Computed values

Crystal, Case, Theory, Remark, Result
wurtzite-structure GaN containing 4.17 at.% lithium and 4.17 at.% phosphorus relative to total cations, "stress-free, one quasi-random Ga44Li2P2N48 cell, single domain", DFT-LDA, the same calculation in r2SCAN+rVV10 missed its lab check, "piezoelectric constant d33 2.8 pm/V; piezoelectric constant d31 -1.5 pm/V; piezoelectric constant d15 -3.4 pm/V; piezoelectric constant d33,f of a clamped film (along c) 2.06 pm/V"
wurtzite ZnO with Hf on 2.08% of the cation sites and compensating vacancies on 2.08% of the cation sites, "stress-free, one quasi-random Zn46HfO48 cell, single domain", r²SCAN, the same calculation in r2SCAN+rVV10 missed its lab check, "piezoelectric constant d33 14.9 pm/V; piezoelectric constant d31 -6.5 pm/V; piezoelectric constant d15 -12.4 pm/V; piezoelectric constant d33,f of a clamped film (along c) 7.83 pm/V"
wurtzite Al0.67Sc0.33N with Ca on 8.33% of the cation sites and O on 8.33% of the anion sites, "stress-free, one quasi-random Al28Sc16Ca4N44O4 cell, single domain", r2SCAN+rVV10, this method missed its lab check, "piezoelectric constant d33 24.3 pm/V; piezoelectric constant d31 -9.3 pm/V; piezoelectric constant d15 -3.5 pm/V; piezoelectric constant d33,f of a clamped film (along c) 12.11 pm/V"
wurtzite AlN with Ca on 16.7% of the cation sites and Ti on 16.7% of the cation sites, "stress-free, one quasi-random Al32Ca8Ti8N48 cell, single domain", HSE, the same calculation in r2SCAN+rVV10 missed its lab check, "piezoelectric constant d33 9.0 pm/V; piezoelectric constant d31 -3.9 pm/V; piezoelectric constant d15 -3.1 pm/V; piezoelectric constant d33,f of a clamped film (along c) 5.42 pm/V"
charge-compensated Gd/Sc co-doped polar orthorhombic ZrO2 (Pca2_1) with Gd on 6.25% and Sc on 6.25% of cation sites and vacancies on 3.12% of O sites, "stress-free, one quasi-random Zr28Gd2Sc2O62 cell, single domain, axis 1 the long one and 3 along the polarization as counted from fluorite", GGA-PBEsol, not checked against measurements; a more distorted form of the stress-free polar phase is lower, "piezoelectric constant d33 -2.0 pm/V; piezoelectric constant d31 1.0 pm/V; piezoelectric constant d32 -3.9 pm/V; piezoelectric constant d15 -0.2 pm/V; piezoelectric constant d24 11.7 pm/V; piezoelectric constant d33,f of a clamped film (along c) -3.05 pm/V"
polar orthorhombic (Pca21) ZrO2 with Ca on 6.25% of the cation sites and W on 6.25% of the cation sites, "stress-free, one quasi-random Zr28Ca2W2O64 cell, single domain, axis 1 the long one and 3 along the polarization as counted from fluorite", DFT-LDA, not checked against measurements, "piezoelectric constant d33 -3.8 pm/V; piezoelectric constant d31 -1.4 pm/V; piezoelectric constant d32 -2.6 pm/V; piezoelectric constant d15 -1.9 pm/V; piezoelectric constant d24 9.9 pm/V; piezoelectric constant d33,f of a clamped film (along c) -5.21 pm/V"
wz-AlN with a cation-site Y concentration of 16.7%, "stress-free, one quasi-random Al40Y8N48 cell, single domain", HSE, the same calculation in r2SCAN+rVV10 missed its lab check, "piezoelectric constant d33 9.9 pm/V; piezoelectric constant d31 -4.2 pm/V; piezoelectric constant d15 -3.9 pm/V; piezoelectric constant d33,f of a clamped film (along c) 6.38 pm/V"
charge-compensated La/Sc co-doped polar orthorhombic HfO2 (Pca2_1) with La on 3.12% and Sc on 3.12% of cation sites and vacancies on 1.56% of O sites, "stress-free, one quasi-random Hf30LaScO63 cell, single domain, axis 1 the long one and 3 along the polarization as counted from fluorite", GGA-PBEsol, not checked against measurements, "piezoelectric constant d33 -2.2 pm/V; piezoelectric constant d31 -2.2 pm/V; piezoelectric constant d32 -2.6 pm/V; piezoelectric constant d15 -2.7 pm/V; piezoelectric constant d24 6.9 pm/V; piezoelectric constant d33,f of a clamped film (along c) -3.68 pm/V"
polar o-HfO2 with 18.8% of the cations replaced by Fe and 4.69% of the O sites left vacant as compensation, "stress-free, one quasi-random Hf26Fe6O61 cell, single domain, axis 1 the long one and 3 along the polarization as counted from fluorite", GGA-PBEsol, "not checked against measurements; the gap is narrow, which makes responses unsure", "piezoelectric constant d33 -2.8 pm/V; piezoelectric constant d31 -4.2 pm/V; piezoelectric constant d32 -2.4 pm/V; piezoelectric constant d15 -1.5 pm/V; piezoelectric constant d24 9.4 pm/V; piezoelectric constant d33,f of a clamped film (along c) -4.49 pm/V"
wurtzite ZnO with Mg on 8.33% of the cation sites, "stress-free, one quasi-random Zn44Mg4O48 cell, single domain", r2SCAN+rVV10, this method missed its lab check, "piezoelectric constant d33 13.1 pm/V; piezoelectric constant d31 -6.4 pm/V; piezoelectric constant d15 -13.7 pm/V; piezoelectric constant d33,f of a clamped film (along c) 6.22 pm/V"
polar orthorhombic (Pca21) HfO2 with Cd on 9.38% of the cation sites and compensating vacancies on 4.69% of the O sites, "stress-free, one quasi-random Hf29Cd3O61 cell, single domain, axis 1 the long one and 3 along the polarization as counted from fluorite", r²SCAN, not checked against measurements, "piezoelectric constant d33 -1.6 pm/V; piezoelectric constant d31 4.5 pm/V; piezoelectric constant d32 -6.0 pm/V; piezoelectric constant d15 11.9 pm/V; piezoelectric constant d24 11.0 pm/V; piezoelectric constant d33,f of a clamped film (along c) -2.37 pm/V"
wz-Ga0.75Sc0.25N with a cation-site Lu concentration of 8.33%, "stress-free, one quasi-random Ga32Sc12Lu4N48 cell, single domain", GGA-PBEsol, the same calculation in r2SCAN+rVV10 missed its lab check, "piezoelectric constant d33 15.2 pm/V; piezoelectric constant d31 -5.8 pm/V; piezoelectric constant d15 -3.6 pm/V; piezoelectric constant d33,f of a clamped film (along c) 8.81 pm/V"